Computed values

At the r²SCAN level, the (10-12) surface of Hf3OsCu2 (P-3m1) shows a surface energy of 2.00 J/m². At the r²SCAN+rVV10 level, AgGaGeSe₄ (121) (#82) shows a surface energy of 0.61 J/m². According to r²SCAN, TaCoSi (012) (#62) (spin polarization neglected) has a surface energy of 3.03 J/m². At the r²SCAN level, Cu₃AsSe₃S (223̄) (#8) shows a surface energy of 0.30 J/m². According to r²SCAN, ThB₁₂ (111) (#225) has a surface energy of 2.83 J/m². At the r²SCAN level, Pd₂SnSb (112̄0) (#187) shows a surface energy of 1.01 J/m². According to r²SCAN+rVV10, AgZn₂AlO₄ (010) (#31) has a surface energy of 1.13 J/m². At the r²SCAN level, Hf₃TaRu₄ (100) (#229) shows a surface energy of 2.63 J/m². According to r²SCAN, Sc₃Rh₂Hg₃ (0001) (#189) has a surface energy of 1.30 J/m². According to r²SCAN, the (331) surface of Y15RuAu16 (Fm-3m) has a surface energy of 1.02 J/m². According to r²SCAN, the (100) surface of ZrBe8Sn7As16 (I-4) has a surface energy of 0.83 J/m². At the r²SCAN+rVV10 level, Ag₂BeSnS₄ (213) (#121) (remark: may be polar) shows a surface energy of 0.68 J/m². According to r²SCAN+rVV10, inverse perovskite Sc₃InN (110) has a surface energy of 2.05 J/m². At the r²SCAN level, Nb₄₈Si₁₅Sb (110) (#1) shows a surface energy of 2.13 J/m². According to r²SCAN+rVV10, the (11-1) surface of Sr2NbMoO6 (C2/m) has a surface energy of 1.54 J/m². According to r²SCAN+rVV10, KSmSe₂ (101̄7) (#166) has a surface energy of 0.55 J/m².